[r²SCAN] tetragonal CoAl2 [P4/mmm]: volume = 14.6 Å³/atom
[HISS] MoSi2-type AlAu2 [I4/mmm]: volume = 16.3 Å³/atom